Sr3Ag2Mg2P4 (strontium silver magnesium phosphide) (P-3m1, no. 164) was studied in DFT-r2SCAN (remark: without LO-TO splitting), where its highest zone-center phonon equals 345 cm⁻¹. CaCl3N3Sr3Zn2 (Cm, no. 8) was studied in DFT-r2SCAN, where its bulk modulus equals 51 GPa. Within DFT-PBEsol, BrF3Sn2 (Cmcm, no. 63) is found to have a volume of 20.9 Å³ per atom. Nb4Co3Ir5 intermetallic (P2/m, no. 10) was studied in DFT-r2SCAN (remark: doubtful), where its highest zone-centre vibration of the computed cell equals 346.3 cm⁻¹. Within DFT-PBEsol, MgHgZn3Se5 (magnesium mercury zinc selenide) (R3m, no. 160) (remark: without LO-TO splitting) is found to have a highest zone-center phonon of 312 cm⁻¹. Within DFT-PBEsol, NbAuAl2 intermetallic (P4/mmm, no. 123) (+1% biaxial strain in the (100) plane) is found to have a density of states within about 0.2 eV of the Fermi level of 0.349 states/eV per atom, a mean Fermi velocity of 4.789 10⁵ m/s, an energy relative to the unstrained cell of 2.247 meV/atom and a mean in-plane stress, positive in tension of 2.183 GPa. RbKAuAs (rubidium potassium gold arsenide) (P21/m, no. 11) (-2.25% biaxial strain in the (010) plane) was studied in DFT-r2SCAN, where its energy relative to the unstrained cell equals 4.631 meV/atom and its mean in-plane stress, positive in tension equals -1.082 GPa. RbTlO2 (rubidium thallium oxide) (R3m, no. 160) was studied in DFT-PBEsol, where its shear modulus (Hill average) equals 26.81 GPa, its Young's modulus (Hill average) equals 72.13 GPa, its elastic constant C11 equals 129.0 GPa, its elastic constant C12 equals 70.15 GPa and its elastic constant C13 equals 36.99 GPa. Within vdW-DF-cx, FHO (P212121, no. 19) (remark: doubtful: it relaxed to a cell whose proportions differ from the given one's by over 8%) is found to have a lowest optical phonon at the zone centre (negative if imaginary) of 46.89 cm⁻¹. Au2HPS4 (P1, no. 1) was studied in DFT-r2SCAN, where its bulk modulus equals 7 GPa. ZrZnCuIn intermetallic (F-43m, no. 216) was studied in DFT-HSE06, where its formation energy equals -0.17 eV per atom. Within rev-vdW-DF2, Ti2Co intermetallic (I4/mmm, no. 139) (at 8 GPa) (remark: without LO-TO splitting) is found to have a highest zone-center phonon of 349 cm⁻¹. Within PET-OMAD-S (machine-learned potential), YGaN2 (yttrium gallium nitride) (P-4m2, no. 115) (-0.5% uniaxial strain along [100]) is found to have a volume of 14.4 Å³ per atom. Within PET-MAD-S 1.6 (machine-learned potential), BeZn5S6 (P3m1) is found to have a shear modulus (Hill average) of 36.35 GPa, a Young's modulus (Hill average) of 94.39 GPa, an elastic constant C11 of 126.4 GPa, an elastic constant C12 of 56.97 GPa, an elastic constant C13 of 44.26 GPa and an elastic constant C33 of 159.5 GPa. Br3Ca2Cl3Li2 (P1, no. 1) was studied in DFT-HSE06, where its energy of mixing from LiCaCl3 and LiCaBr3 in the R3c structure equals 3.060 meV/atom. Within DFT-r2SCAN, YPd intermetallic (Cmcm, no. 63) (+2.4% uniaxial strain along [010]) is found to have a volume of 22.4 Å³ per atom.